| Formula | Space group | Functional | Result | experiment |
|---|---|---|---|---|
| monoclinic MnInF₅ | No. 15 | r2SCAN+U and HSE06 | electronic dielectric constant 2.18; refraction index 1.47; birefringence 0.028; sub-bandgap reflectance 0.037; electronic polarizability 6.96 Å³ per formula unit; maximum polar-mode LO frequency ωLO 636 1/cm | - |
| triclinic C₁₈H₁₀Ca₂CuO₁₄ | No. 2 | HSE06 | electronic dielectric constant 2.88; refraction index 1.70; birefringence 0.274; sub-bandgap reflectance 0.067; electronic polarizability 41.8 Å³ per formula unit | - |
| tetragonal CuAlGeTe₄ | No. 82 | r2SCAN and r2SCAN+rVV10 | electronic dielectric constant 11.9; ε0 − ε∞ 1.87; refraction index 3.46; birefringence 0.054; sub-bandgap reflectance 0.304; electronic polarizability 38.2 Å³ per formula unit | - |
| alpha-GeSe | No. 62 | r2SCAN and r2SCAN+rVV10 | electronic dielectric constant 12.7; ε0 − ε∞ 6.43; refraction index 3.56; birefringence 0.190; sub-bandgap reflectance 0.315; electronic polarizability 8.99 Å³ per formula unit | refractive index = 4.25 (at 589 nm) |
| cubic Co₅FeS₈ | No. 216 | HSE06 | electronic dielectric constant 11.9; refraction index 3.45; birefringence 0.000; sub-bandgap reflectance 0.303; electronic polarizability 39.9 Å³ per formula unit | - |
| triclinic Fe₃(SO₄)₂(OH)₅·2H₂O | No. 1 | HSE06 | electronic dielectric constant 3.13; refraction index 1.77; birefringence 0.103; sub-bandgap reflectance 0.077; electronic polarizability 26.0 Å³ per formula unit | Fe6S4O21(H2O)9 (borgstroemite, R-3m): refractive index = 1.816 (at 589 nm, single tabulated value) |
| monoclinic Ca₂Al₂SiO₇ | No. 4 | r2SCAN | electronic dielectric constant 2.83; ε0 − ε∞ 6.54; refraction index 1.68; birefringence 0.009; sub-bandgap reflectance 0.065; electronic polarizability 13.5 Å³ per formula unit | Ca2Al2SiO7 (gehlenite, P-421m): refractive index = 1.669 (at 589 nm), size of the birefringence = 0.011 (at 589 nm, approximate value) |
| ABW-type RbAlSiO₄ | - | HSE06 | electronic dielectric constant 2.34; refraction index 1.53; birefringence 0.006; sub-bandgap reflectance 0.044; electronic polarizability 7.91 Å³ per formula unit | refractive index = 1.53 (at 589 nm, in the basal plane) |